Simulation summary

| formula | theory | calculated VBM–CBM gap [eV] |
|---|---|---|
| β-NaHSO4 | GW (G0W0@r2SCAN) | 9.81 |